Simulation summary

Compound & Symmetry & System & Functional & Remark & Result \\
\hline
Sc$_{3}$C$_{2}$ & R$\bar{3}$c, rhombohedral & - & DFT (LDA) & - & N(E) within ~0.2 eV of E$_{F}$ 0.678 states/eV per atom; E − E(P$\bar{3}$m1) 13.60 meV per atom \\
Mg$_{2}$La$_{2}$Ag$_{2}$Si$_{3}$Ge & C2, monoclinic & - & DFT-PBEsol & - & volume per atom 20.0 A^3/atom \\
YPdP & F$\bar{4}$3m, cubic & - & DFT-HSE06 & - & volume per atom 20.0 A^3/atom \\
Ba$_{4}$Zr$_{3}$O$_{10}$ & I4/mmm, tetragonal & - & DFT-PBEsol & - & Voigt–Reuss–Hill shear modulus 75.87 GPa; modulus of elasticity (Hill average) 192.6 GPa; single-crystal elastic constant C11 280.3 GPa; single-crystal elastic constant C12 70.00 GPa; single-crystal elastic constant C13 75.55 GPa \\
BaIrF$_{6}$ (barium hexafluoroiridate(IV)) & R$\bar{3}$m, rhombohedral & +1.5% (11$\bar{2}$0) biaxial strain & DFT-HSE06 & - & maximum site-projected spin moment 0.794 μB \\
Ag5Al & P4/mmm & +0.75% uniaxial strain along [100] & v2-sregTM & - & N(E) within ~0.2 eV of E$_{F}$ 0.287 states/eV per atom \\
MgPd$_{3}$Pt$_{2}$ & P$\bar{3}$m1, trigonal & - & PET-OMat-S (machine-learned potential) & - & heat of formation -0.30 eV per atom \\
TiMoN$_{2}$ & Pnnm, orthorhombic & - & DFT-PBEsol & - & crystallographic density D$_{x}$ 7.432 g/cm^3; mean NN distance 2.130 Å; lattice parameter a 4.880 Å; cell length b 5.542 Å; cell parameter along the c axis 2.839 Å; avg. NN distance at the Ti site (6 neighbors) 2.138 Å \\
TaWSe3S & Pm & +1.5% biaxial strain in the (001) plane & DFT-r2SCAN & - & N(E) within ~0.2 eV of E$_{F}$ 0.446 states/eV per atom \\
Y$_{3}$PdLiAg & I4/mmm, tetragonal & - & BEEF-vdW & - & heat of formation -0.37 eV per atom \\
PbGeTe$_{3}$ & P$\bar{3}$1m, trigonal & - & optB86b-vdW & - & N(E) within ~0.4 eV of E$_{F}$ 0.522 states/eV per atom \\
Fe$_{2}$AlV & Cmmm, orthorhombic & - & MACE-MPA-0 (machine-learned potential) & - & maximum zone-centre phonon frequency ω$_{max}$ of the modelled cell 343.8 cm-1 \\
CdGaPSe & R3m, rhombohedral & - & PET-MAD-S 1.6 (machine-learned potential) & without LO-TO splitting & highest-frequency Γ mode without LO–TO splitting 321 cm-1 \\
Zr$_{3}$AgZn$_{2}$ & P4/mmm, tetragonal & +1.6% (001) biaxial strain & DFT (LDA) & - & N(E) within ~0.2 eV of E$_{F}$ 0.764 states/eV per atom \\
ZrTaRh$_{2}$ & P4/mmm, tetragonal & - & rev-vdW-DF2 & - & lowest zone-center optical phonon frequency (negative if imaginary) 97.09 cm-1 \\
Sn$_{3}$Ge$_{5}$ & P$\bar{4}$3m, cubic & - & PET-OMat-S (machine-learned potential) & - & lowest zone-center optical phonon frequency (negative if imaginary) 44.82 cm-1 \\
Zr$_{2}$Ti$_{2}$CoIrSi$_{4}$ & C222, orthorhombic & - & MACE-MPA-0 (machine-learned potential) & - & lowest zone-center optical phonon frequency (negative if imaginary) 80.66 cm-1 \\
Zr$_{2}$PdAl$_{3}$ & R$\bar{3}$m, rhombohedral & +1.5% [1$\bar{1}$00] uniaxial strain & DFT-r2SCAN & without LO-TO splitting & highest-frequency Γ mode without LO–TO splitting 442 cm-1 \\
Pb$_{2}$GeSn & P3m1, trigonal & - & DFT-PBEsol & - & bulk modulus B$_{0}$ 38 GPa \\
Li2ZnGeTe2Se2 & P1 & - & DFT-r2SCAN & - & volume per atom 26.5 A^3/atom \\
Cu$_{2}$ZnSiS$_{2}$Se$_{2}$ & Fmm2, orthorhombic & pressure: 4 GPa & MVS & - & calculated lowest direct band-gap energy E$_{dir}$ 1.935 eV \\
Ga$_{4}$AlP$_{2}$N$_{2}$Sb & Imm2, orthorhombic & - & r²SCAN+SOC & doubtful: it includes the strain energy of another functional's geometry & heat of formation -0.33 eV per atom \\
In$_{2}$Se (diindium selenide) & P$\bar{3}$m1, trigonal & - & PET-OMAD-S (machine-learned potential) & - & volume per atom 26.6 A^3/atom \\
Mg$_{3}$BeS$_{2}$Se$_{2}$ & R3m, rhombohedral & - & PET-MAD-S 1.6 (machine-learned potential) & - & volume per atom 22.3 A^3/atom \\
GdBr2I & Cmcm, orthorhombic & - & DFT-PBEsol & - & maximum site-projected spin moment 6.920 μB \\
AlGaN$_{2}$ & P4/nmm, tetragonal & 2/2 SL & DFT-r2SCAN & - & volume per atom 8.8 A^3/atom \\
Al$_{3}$P$_{2}$As & I$\bar{4}$m2, tetragonal & (001) in-plane biaxial strain of +1.5%, no out-of-plane cell relaxation & DFT-HSE06 & - & calculated energy gap 2.19 eV \\
BaGeO$_{3}$ (barium metagermanate) & R$\bar{3}$, rhombohedral & (11$\bar{2}$0) in-plane biaxial strain of +1%, no out-of-plane cell relaxation & DFT-r2SCAN & - & elastic strain energy 2.035 meV per atom; mean in-plane stress (negative in compression) 2.249 GPa \\
Sc$_{4}$AgAl$_{3}$ & Pmmm, orthorhombic & - & DFT-HSE06 & without LO-TO splitting & highest-frequency Γ mode without LO–TO splitting 331 cm-1 \\
1T-tin(IV) sulfide & - & +1.6% [11$\bar{2}$0] uniaxial strain & PET-OMat-S+D3(BJ) (machine-learned potential) & - & volume per atom 22.7 A^3/atom \\
RbCu3SSe & P3m1 & - & DFT-r2SCAN & - & ε(0) 6.9 \\
FrCsAt2 & P4/mmm & -1.6% biaxial strain in the (001) plane & SCAN0 & - & calculated energy gap 4.53 eV \\